Calculated properties

Calculations on a Cl atom occupying an O lattice site in strontium bismuth oxide (SrBi2O6) in P-31m (on 1 of 18 sublattice sites) with AM05 (remark: doubtful: it includes the strain energy of another functional's geometry) yield a substitution energy E_sub of 0.76 eV.
With GGA-PBEsol, we obtain for Sb substituting for As in zinc-blende AlAs in F-43m (1 in 16) (remark: doubtful: it includes the strain energy of another functional's geometry) a substitution energy E_sub of 0.84 eV.
With optB88-vdW, we obtain for an I atom occupying a Se lattice site (site 2 of 4) in niobium tungsten selenide (NbW3Se8) in P-6m2 (on 1 of 24 sublattice sites) (remark: doubtful: it includes the strain energy of another functional's geometry) a substitution energy E_sub of 1.56 eV.
Calculations on In substituting for Zn in ZnAl2O4 in I41/amd (1 in 4) with PW91 (remark: doubtful: it includes the strain energy of another functional's geometry) yield a substitution energy E_sub of 2.87 eV.
With PET-OMat-S (machine-learned potential), we obtain for a Pb atom occupying an Au lattice site in AuSbTe2 in R3m (on 1 of 7 sublattice sites) (remark: doubtful: it includes the strain energy of another functional's geometry) a substitution energy E_sub of 0.00 eV.
With SevenNet-0 (machine-learned potential), we obtain for a F atom occupying a N lattice site in hafnium zirconium nitride (HfZrN2) in P-6m2 (on 1 of 18 sublattice sites) a substitution energy E_sub of -0.14 eV.
With r²SCAN, we obtain for a Mg atom occupying a Bi lattice site (site 2 of 3) in a sheet of Bi3SbTe6 (on 1 of 6 sublattice sites) a substitution energy E_sub of -0.67 eV.
With MACE-MPA-0 (machine-learned potential), we obtain for a Te atom occupying a Sb lattice site in AlInAsSb in P3m1 (on 1 of 9 sublattice sites) a substitution energy E_sub of -0.54 eV.
With PET-OMAD-S (machine-learned potential), we obtain for an In atom occupying a Sn lattice site in rutile SnO2 (on 1 of 8 sublattice sites) a substitution energy E_sub of 1.95 eV.
With MACE-MPA-0 (machine-learned potential), we obtain for a Cu atom occupying a Pt lattice site in barium platinum antimonide (BaPtSb) in P-6m2 (on 1 of 8 sublattice sites) a substitution energy E_sub of 0.77 eV.
Calculations on a B atom occupying a Si lattice site in Si4Ge3C in P-43m (on 1 of 16 sublattice sites) with PET-OMat-S (machine-learned potential) yield a substitution energy E_sub of 0.69 eV.
Calculations on a S atom occupying a Sb lattice site in Ga3As2Sb in P3m1 (on 1 of 4 sublattice sites) with revPBE+D3(BJ) (remark: doubtful: it includes the strain energy of another functional's geometry) yield a substitution energy E_sub of -0.72 eV.
Calculations on a Mg atom occupying a Hg lattice site in Ca-Hg-Bi compound CaHgBi in F-43m (on 1 of 8 sublattice sites) with PET-MAD-S 1.6 (machine-learned potential) yield a substitution energy E_sub of 0.00 eV.
With r2SCAN+rVV10, we obtain for an O atom occupying a N lattice site (next to 3 Al and 1 Ga) in AlGa5N3P3 in P3m1 (on 1 of 9 sublattice sites) a substitution energy E_sub of -1.59 eV.
With LDA, we obtain for a P atom occupying a Si lattice site in FeSi-type RuSi (on 1 of 16 sublattice sites) (remark: doubtful: it includes the strain energy of another functional's geometry) a substitution energy E_sub of 0.49 eV.
With GGA-PBEsol, we obtain for an In atom occupying a Sn lattice site (site 2 of 2) in tin carbide (SnC) in P6_3mc (on 1 of 16 sublattice sites) (remark: doubtful) a substitution energy E_sub of 1.08 eV.